C4 Mg3 Ru1 in Immm | PET-OMat-S (machine-learned potential) | formation energy 0.16 eV atom⁻¹